We ran r²SCAN with half a core hole on an O atom (neighbours Ga at 1.97 Å (which has 4 O), Ga at 2.10 Å (5 O), In at 2.12 Å (6 O), In at 2.23 Å (7 O); 1.89 Å from the defect) at an O vacancy (charge +2; the missing O was bonded to 2 In and 1 Ga; nearest metals Ga at 2.0 Å, In at 2.3 Å, In at 2.5 Å, Ga at 2.7 Å and In at 3.0 Å) in amorphous In-Ga mixed oxide with a molar In-to-Ga ratio of 2:1 (spectral broadening 1 eV, measured ZnO peak used as the energy calibration standard) (remark: such values missed their lab check; a learned potential made the glass) and found that its leading-edge position of the O K-edge XAS at σ_abs = 0.25 Mb is 532.21 eV, its O K-edge absorption centroid position in the 528–548 eV window is 538.63 eV, its X-ray absorption peak energy E_p (O K edge, 1st of 2 peaks) is 535.2 eV and its O K-edge absorption peak energy (2nd of 2 peaks) is 540.0 eV.

When a Si_Cd center in Mg3CdTe4 (P-43m, No. 215) (ordered alloy) is calculated with DD-RSH-CAM, the ZPL for capture of a valence-band hole (initial charge state 0) is 1.77 eV, the Franck–Condon shift for hole capture at charge 0 is 0.47 eV, the mean energy of the phonons coupled to hole capture by a centre of charge 0 is 19 meV, the lower bound on the HR factor for hole capture at charge 0 is 24.3, the classical nonradiative hole-trapping barrier (defect charge 0 before capture) is 0.90 eV and the emission peak energy for radiative hole capture in charge state 0 is 1.30 eV.

When an ordered monolayer of the thiol C6H6S (R-SH → RS* + ½ H2, R = phenyl) on unmodified niobium (110) (packing density 5.21 molecules/nm², 2 per supercell) is calculated with rev-vdW-DF2 (remark: this kind of calculation missed its lab check), the film thickness from the topmost atom of the uncoated substrate to the topmost atom of the monolayer, ignoring hydrogen is 6.2 Å.

We ran r2SCAN on Rh interstitial in a-AlN (q = 0 e, averaged over the simulation cells) (remark: not checked against measurements; a learned potential made the glass) and found that its E_m (10 Å, from lowest-energy site) is 3.28 eV.

We ran DD-r²SCAN on a Tc_Ti center in rutile (TiO2) (total spin moment of 2 μB in the +1 charge state and 3 μB in the 0 charge state) (remark: depends on the cell's size; such values missed their lab check) and found that its emission linewidth at 0 K for electron capture by the +1 charge state is 0.47 eV.

We ran ωB97X-D3(BJ) on the gas-phase reaction HfCl4 + HBr → HfBrCl3 + HCl and found that its r_Hf–Br (new bond in product 1) is 2.46 Å, its Hf–Br Mayer bond order in the first product (new bond) is 1.16, its Hirshfeld charge q(Hf) in the first product is 0.62 e, its d(H–Cl) of the new bond in the second product is 1.28 Å and its Mayer's bond order for the new hydrogen-chlorine bond in the second-listed product is 0.99.

When a K_Ga center in GaP is calculated with G₀W₀@r²SCAN + r²SCAN relaxation energies (remark: not converged with the cell's size; not checked against measurements), the (0/-) charge transition level above the VBM is 0.99 eV and the (-/2-) charge transition level above the VBM is 1.36 eV.

We ran RPBE//rev-vdW-DF2 on CpRu(CO)2(C2H5)(ads) → CpRu(CO)2(C2H4)(ads) + H(ads) on Ru(0001) at a CO precoverage of 7.5 nm⁻² (in-plane cell area 1.59 nm²) (remark: the reactant is unbound in this method, so this means little) and found that its energy barrier for the surface reaction from the adsorbed initial state is 1.31 eV.

When the gas-phase dissociation FeCpMe(CO)2 → FeCpMe(CO) + CO is calculated with PBE0-D3(BJ)//ωB97X-D3(BJ) (remark: not checked against measurements), the BDE(0 K) is 1.30 eV.

When N on O's site next to N on O's site in rutile SnO2 (P42/mnm) (charge -1, spin 1/2, about Cs symmetry, nucleus: Sn with 1 N at 2.02 Å and 5 O at 2.08 to 2.10 Å, 4.18 Å from the atom with the most spin, mean of 2 alike) is calculated with HSE06 (remark: the isotropic part lacks core polarization), the principal ¹¹⁹Sn hyperfine coupling constant of smallest magnitude is 31.0 MHz, the A(¹¹⁹Sn) principal value (middle in magnitude) is 32.1 MHz and the principal ¹¹⁹Sn hyperfine coupling constant of largest magnitude is 33.4 MHz.

When a nearest-neighbor Y_Zr–N_O pair in HfZrO4 (Pc, No. 7) (polar orthorhombic phase, Hf and Zr in alternate (001) planes, charge 0, on the O site with 2 Hf at 2.04 to 2.13 Å and 1 Zr at 2.17 Å, atom: N with 1 O at 1.55 Å, 2 Hf at 2.13 to 2.14 Å, 1 Y at 2.41 Å and 1 Zr at 2.83 Å, part of the defect) is calculated with HSE06 ΔSCF on r²SCAN geometries (remark: such values missed their lab check), the N 1s binding energy minus that of nitrogen substituting for oxygen in charge state -1 is 2.42 eV.

When the B PKA in BN (F-43m, No. 216) (one 117 eV recoil event along [-1 1 0.2] in a 184-atom cell at 0 K, 4-fold coordinated by N, launched 43° from the vector to a bonded neighbour, initial line of flight passing 0.3 Å from the B atom 2.5 Å ahead) is calculated with r²SCAN molecular dynamics, the recoil atom displacement after 1.98 fs is 0.89 Å, the recoil atom displacement after 2.99 fs is 1.32 Å, the recoil atom displacement after 4.59 fs is 1.95 Å, the recoil atom displacement after 6.85 fs is 2.59 Å, the recoil atom displacement after 10.2 fs is 3.48 Å and the recoil atom displacement after 15.04 fs is 4.05 Å.

When an N atom (bonded to 1 Al at 1.89 Å and 3 Ga at 1.95 to 1.96 Å; 3.3 Å from the defect's centre; 4.1 Å into the Al0.25Ga0.75N from the interface at the N face (000-1) of GaN) at an N vacancy (charge 0; spin moment 1 μB; 4.1 Å into the Al0.25Ga0.75N from the interface at the N face (000-1) of GaN) in a stack of pseudomorphic Al0.25Ga0.75N on GaN(0001) is calculated with HSE06 (remark: one small model of the interface; the alloy is an ordered stand-in), the N IAO charge (ground state) is -0.90 e.

We ran HSE06 on V_O near the interfaces of SiO2 on the two polar faces of 4H-SiC (5.2 Å into the amorphous SiO2 from interface 1, the Si face, (0001), of 4H-SiC against SiO2, total charge 0, reaction: Si-Si + a free H atom → Si• + H-Si, or a bridge of H) (remark: one path at one site in one model; the climb out of an intermediate well exceeds this barrier; more than one step, with one saddle converged; not checked against measurements) and found that its forward activation energy is 0.05 eV.

We ran r2SCAN on an O atom (bonded to 3 Ga; 2.86 Å from the defect) at an O vacancy holding one H (charge +1; as H on metal; the missing O was bonded to 3 Ga; nearest metals Ga at 1.9 Å, Ga at 2.2 Å, Ga at 2.2 Å, Ga at 3.2 Å and Ga at 3.4 Å) in a-Ga2O3 (remark: not checked against measurements; a learned potential made the glass; without the cell's charged background, about 0.2 eV higher per unit of positive charge; with the core hole its sign may differ) and found that its initial-state chemical shift of the O 1s binding energy from its mean in the defect-free film is 0.96 eV and its O 1s binding energy shift in the initial-state approximation, relative to the same atom without the defect is 0.36 eV.

When an ordered monolayer of the thiol C11H24S (R-SH → RS* + ½ H2, R = undecyl) on unmodified nickel (111) (packing density 3.85 molecules/nm², 1 per supercell) is calculated with rev-vdW-DF2 (remark: this kind of calculation missed its lab check), the film thickness from the topmost atom of the uncoated substrate to the topmost atom of the monolayer, ignoring hydrogen is 11.9 Å.

We ran PW6B95-D3(BJ)//ωB97X-D3(BJ) on the gas-phase protolysis Ir(acac)(CO)2 + (CH3)3CNH2 → Ir((CH3)3CNH)(CO)2 + Hacac (Hacac: acetylacetone (enol), acac: acetylacetonate) (remark: the same calculation in ωB97M-V missed its lab check on transition metals' reaction enthalpies) and found that its molar reaction enthalpy Δ_rH at T = 298 K is 120.7 kJ mol⁻¹.

When an Ir_Si center in β-SiC (3C polytype, charge 0, spin 1/2, about Cs symmetry, nucleus: C with 3 Si at 1.87 to 1.91 Å and 1 Ir at 1.99 Å, 1.99 Å from the atom with the most spin, mean of 2 alike) is calculated with HSE06 (remark: probably depends on the cell's size), the smallest-magnitude principal value of the ¹³C hyperfine tensor is -5.42 MHz, the ¹³C hyperfine principal value A_2 (intermediate in magnitude) is -5.62 MHz, the ¹³C hyperfine tensor eigenvalue with the largest absolute value is 9.79 MHz and the core-polarization contribution to the ¹³C isotropic hyperfine coupling constant is -4.39 MHz.

When the non-polar Pbcn phase of Hf0.5Zr0.5O2 with 12.5% of the cations replaced by Al and 6.25% by W (fully relaxed, single Hf13Zr13Al4W2O64 SQS) is calculated with HSE06 on r²SCAN+rVV10 geometries (remark: not checked against measurements), the calculated band gap E_g (counting any defect levels) is 3.98 eV.

We ran HSE06 on r²SCAN geometries on an O atom (bonded to 3 Ga and 1 Zn; 3.28 Å from the defect) at interstitial H (charge -1; as H on metal; nearest metals Ga at 1.6 Å, Zn at 2.0 Å, Ga at 3.1 Å, Zn at 3.1 Å and Zn at 3.2 Å) in amorphous Ga-Zn oxide (Ga:Zn = 5:1) (remark: such values missed their lab check; a learned potential made the glass; usually not the lowest form at this charge; includes a lasting rearrangement of the glass; the sign means little, as η is near 1) and found that its ¹⁷O C_Q is 3.06 MHz.

When Ta(CH3)(NH)Cl2* decomposition to Ta(CH3)Cl2* and NH* over the N-terminated (10-11) facet of epsilon-TaN is calculated with rev-vdW-DF2 (remark: this method missed its lab check; the saddle has no imaginary mode on a rigid slab; the barrier may be far too high, as the path may not begin at the reactant's lowest pose), the energy barrier for the surface reaction from the adsorbed initial state is 0.72 eV.

We ran rev-vdW-DF2 on Pt(CH3)* → Pt* + CH3* on the Pt(111) surface (remark: this method puts whole depositions too far uphill) and found that its energy of reaction with all species adsorbed separately is 0.22 eV.

We ran r2SCAN on Ti substituting for Sc at the Al3Sc(111)/N-terminated WC-type TaN(0001) coincidence interface (site of lowest segregation energy, one solute atom per 0.87 nm², near-coincidence match of 1:4 surface cells, in-plane rotation 0°, misfit accommodated by straining TaN -1.6% and -1.6%) (remark: an idealized interface, with no sites tried inside the TaN) and found that its shortest Ti–Al interatomic distance involving the solute is 2.84 Å and its Voronoi cell volume of the Ti solute is 16.5 Å^3.

We ran rev-vdW-DF2 on the reaction SiH3CH3* → CH3* + SiH3* on Ru/Si-terminated CsCl-type RuSi(110) precovered with 13.4 O per nm² (in-plane cell area 0.97 nm²) (remark: this method missed its lab check on clean surfaces' barriers; the surface itself rearranges; the layer rearranges into a lower form than its reference; it may split as it lands; the layer has a lower arrangement that the search missed; counts from the reactant's rearranged layer; the top may be too high, as its layer is in a higher form than the reactant's; may include a further rebuilding of the surface) and found that its energy barrier for the surface reaction from the adsorbed initial state is 3.84 eV.